DFT results

Boltzmann equation in r2SCAN run on GaGe8As in Imm2, no. 44, temperature: 300 finished: average lattice thermal conductivity at 300 K (r2SCAN) = 39.7 W/m·K, lattice thermal conductivity along the least conductive direction at 300 K (BTE, r2SCAN) = 35.70 W/m·K, r2SCAN Boltzmann-transport lattice thermal conductivity anisotropy (highest/lowest direction) at 300 K = 1.21, mean relative phonon linewidth at 300 K (BTE, r2SCAN) = 0.45 %, wave-like tunneling fraction of the lattice thermal conductivity at 300 K from the Boltzmann transport equation with r2SCAN = 1.94 %
Boltzmann equation in r2SCAN run on VS in P63/mmc, no. 194, temperature: 300 (remark: without scattering by spins) finished: average lattice thermal conductivity at 300 K (r2SCAN) = 23.0 W/m·K, lattice thermal conductivity along the least conductive direction at 300 K (BTE, r2SCAN) = 21.10 W/m·K, r2SCAN Boltzmann-transport lattice thermal conductivity anisotropy (highest/lowest direction) at 300 K = 1.26
Boltzmann equation in r2SCAN run on Zn3BeSe4 in R3m, no. 160, temperature: 300 finished: average lattice thermal conductivity at 300 K (r2SCAN) = 15.4 W/m·K, lattice thermal conductivity along the least conductive direction at 300 K (BTE, r2SCAN) = 14.03 W/m·K, r2SCAN Boltzmann-transport lattice thermal conductivity anisotropy (highest/lowest direction) at 300 K = 1.15, mean relative phonon linewidth at 300 K (BTE, r2SCAN) = 1.18 %, wave-like tunneling fraction of the lattice thermal conductivity at 300 K from the Boltzmann transport equation with r2SCAN = 1.38 %
Boltzmann equation in r2SCAN run on Sm2Pt2O7 in Fd-3m, no. 227, temperature: 300 finished: average lattice thermal conductivity at 300 K (r2SCAN) = 16.3 W/m·K, lattice thermal conductivity along the least conductive direction at 300 K (BTE, r2SCAN) = 16.31 W/m·K, r2SCAN Boltzmann-transport lattice thermal conductivity anisotropy (highest/lowest direction) at 300 K = 1.00, mean relative phonon linewidth at 300 K (BTE, r2SCAN) = 1.40 %, wave-like tunneling fraction of the lattice thermal conductivity at 300 K from the Boltzmann transport equation with r2SCAN = 2.00 %
Boltzmann equation in r2SCAN run on KNbO2 in P63/mmc, no. 194, temperature: 300 finished: average lattice thermal conductivity at 300 K (r2SCAN) = 27.2 W/m·K, lattice thermal conductivity along the least conductive direction at 300 K (BTE, r2SCAN) = 9.93 W/m·K, r2SCAN Boltzmann-transport lattice thermal conductivity anisotropy (highest/lowest direction) at 300 K = 3.61, mean relative phonon linewidth at 300 K (BTE, r2SCAN) = 0.70 %, wave-like tunneling fraction of the lattice thermal conductivity at 300 K from the Boltzmann transport equation with r2SCAN = 0.00 %
Boltzmann equation in r2SCAN run on Cs2SnGe in I-4c2, no. 120, temperature: 300 finished: average lattice thermal conductivity at 300 K (r2SCAN) = 0.19 W/m·K, lattice thermal conductivity along the least conductive direction at 300 K (BTE, r2SCAN) = 0.17 W/m·K, r2SCAN Boltzmann-transport lattice thermal conductivity anisotropy (highest/lowest direction) at 300 K = 1.22, mean relative phonon linewidth at 300 K (BTE, r2SCAN) = 6.90 %, wave-like tunneling fraction of the lattice thermal conductivity at 300 K from the Boltzmann transport equation with r2SCAN = 57.00 %
Boltzmann equation in r2SCAN run on ZnAl2GeAs4 in I-42m, no. 121, temperature: 300 finished: average lattice thermal conductivity at 300 K (r2SCAN) = 29.3 W/m·K, lattice thermal conductivity along the least conductive direction at 300 K (BTE, r2SCAN) = 28.85 W/m·K, r2SCAN Boltzmann-transport lattice thermal conductivity anisotropy (highest/lowest direction) at 300 K = 1.02, mean relative phonon linewidth at 300 K (BTE, r2SCAN) = 0.43 %, wave-like tunneling fraction of the lattice thermal conductivity at 300 K from the Boltzmann transport equation with r2SCAN = 0.31 %
Boltzmann equation in r2SCAN run on GdAlO3 perovskite in Pnma, temperature: 300 (remark: without scattering by spins) finished: average lattice thermal conductivity at 300 K (r2SCAN) = 10.1 W/m·K, lattice thermal conductivity along the least conductive direction at 300 K (BTE, r2SCAN) = 8.94 W/m·K, r2SCAN Boltzmann-transport lattice thermal conductivity anisotropy (highest/lowest direction) at 300 K = 1.24